{"compound": "perovskite SrTiO3 with 1 Mg for Ti and 1 O vacancy in 4 formula units", "system": "lowest arrangement found, stress-free, space group Pm, pseudocubic axes a ≤ b ≤ c, single domain at 0 K and fixed strain", "method": "DFT (PBEsol)", "remark": "the same calculation in r2SCAN+rVV10 missed its lab check; seems to include a switch that may be irreversible; the cell is polar, so this may be a frozen ferroelectric's response; omits the quantum motion that keeps real SrTiO3 non-polar", "relative permittivity εr in the c direction from the D–E chord between ±1 MV/cm": 159, "P(1 MV/cm) − P(0) along c in the stiffer sense [μC cm⁻²]": 8.07, "volumetric energy density stored at a c-axis bias of 1 MV/cm of the stiffer polarity [J/cm³]": 3.21, "field-induced polarisation along c at 1 MV/cm, softer sense [μC cm⁻²]": 19.94, "c-axis energy storage density (ESD) at 1 MV/cm for the softer polarity [J/cm³]": 3.82}
{"compound": "dissociation of adsorbed cyclo[CH(SiCl)CHCHCHCH] into adsorbed Cp and adsorbed SiCl on Ru/Si-terminated CsCl-type RuSi(110)", "method": "optB88-vdW//rev-vdW-DF2", "remark": "not checked against measurements", "ΔE_rxn (species adsorbed separately) [eV]": 0.47}
{"compound": "an N vacancy near the interface of SiO2 on GaN(1-100)", "system": "1.8 Å into the GaN from interface 2, at a site bonded to 4 Ga", "method": "hybrid DFT (HSE06)", "remark": "one site in one model; the defect moves or rebonds away from this site", "net spin polarization N↑ − N↓ in charge state +1 [μB]": 0.00, "nearest Ga–Ga spacing across the vacancy for q = +1 [Å]": 3.10}
{"compound": "Mo(NH)Cl2(ad) → Mo(NH)Cl(ad) + Cl(ad) on β-Mo2N(001) (Mo/N-terminated)", "method": "RPBE//rev-vdW-DF2", "remark": "this method puts whole depositions too far uphill", "ΔE_rxn (species adsorbed separately) [eV]": -0.34}
{"compound": "amorphous SiO2 with 4.1 Si-CH3 per nm²", "system": "etch step (*O)3Si(CH3) + H2O(g) → (*O)3Si(OH) + CH4(g) (H2O replacing CH3), at the Si that starts bonded to O at 1.61, O at 1.64, O at 1.66 and C at 1.84 Å, whose 1.84 Å bond breaks, 1.45 nm² cell", "method": "HSE06-D3(BJ)//r2SCAN+rVV10 with a ωB97M-V cluster correction", "remark": "r2SCAN+rVV10 missed its lab check on barriers; may include the release of crowding strain; one patch of a glass that a learned potential made; one site of one small amorphous model", "intrinsic activation barrier (referenced to the adsorbed reactants) [eV]": 2.33, "transition-state energy minus the sum of the isolated reactant energies [eV]": 1.95, "transition-state energy relative to the adsorbed products [eV]": 3.27}
{"compound": "(001)-oriented polar orthorhombic Hf0.5Zr0.5O2 (space group Pca2_1) between short-circuited titanium-terminated TiN(111) electrodes", "system": "8 cation planes thick, ordered alloy, rock-salt TiN strained to fit the film, abrupt single-domain model, polarization counted from cubic fluorite, with 1 O removed for each outermost cation at its top interface, polarized away from the top interface, at the interface that the polarization points toward", "method": "r2SCAN+rVV10", "remark": "not checked against measurements; the film became distorted at an interface; the film reconstructed here", "number of contacts per unit area between film Zr and electrode Ti atoms [per nm²]": 13.9, "minimum distance between Zr in the film and Ti in the electrode [Å]": 2.89, "avg. contact length, film Zr to electrode Ti [Å]": 3.37}
{"compound": "NiCp2 adsorbed on Ni-terminated δ-Ni2Si(100) (axes b < a < c)", "method": "rev-vdW-DF2", "shortest C-Ni distance (adsorbate C, surface Ni) [Å]": 2.08, "largest Ni-C bond length inside the adsorbate [Å]": 2.16, "r_max(C–C), adsorbate-internal bonds [Å]": 1.48}
{"compound": "a free-standing (-101) film of 5 cation layers cut from monoclinic (P21/c) Hf0.5Zr0.5O2", "system": "Hf and Zr in alternate planes, bare", "method": "r2SCAN+rVV10", "remark": "this method missed its lab check", "relaxation of the metal-layer spacing d_1,2 compared with the bulk crystal (first layer on the side with the higher vacuum energy level) [%]": -9.9, "relaxation of the metal-layer spacing d_2,3 compared with the bulk crystal (first layer on the side with the higher vacuum energy level) [%]": 0.6, "relaxation of the metal-layer spacing d_3,4 compared with the bulk crystal (first layer on the side with the higher vacuum energy level) [%]": 0.2, "relaxation of the metal-layer spacing d_4,5 compared with the bulk crystal (first layer on the side with the higher vacuum energy level) [%]": -9.4}